First-principles data

Task: estimate the PBEsol, with HSE06's band energies result for Mg2CdSe3 (Cc).
Answer: acoustic phonons' share of the holes' resistance, to the nearest 5% 10 %, momentum relaxation time of holes 14 fs, hole mobility from full matrix elements, along the best axis 26 cm²/(V s), size of the Seebeck coefficient with 10¹⁸ holes per cm³, by that model 520 μV/K, holes' density-of-states mass on HSE06's bands 1.49 mₑ and weighted hole mobility, the mobility times the density-of-states mass to the power 3/2 39 cm²/(V s)

Q: What does Boltzmann equation in r²SCAN+U give for rhombohedral BiFeMnO6Sr (R3)?
A: The share of the lattice thermal conductivity that is tunnelling between modes at 300 K by the Boltzmann equation in r2SCAN+U is 18.17 % and the mean width of the phonons, as a share of their frequency, at 300 K by the Boltzmann equation in r2SCAN+U is 4.32 %.

Q: What does perturbation theory (r²SCAN) give for orthorhombic Ca3F2Sn (Pnma) (temperature: 600, bands: hse06, carriers: holes, doping: 19)?
A: The electronic permittivity, as AMSET was given it is 9.1.

Q: What does r²SCANh give for orthorhombic InNaSn2 (P212121)?
A: The theoretical band gap is 0.71 eV.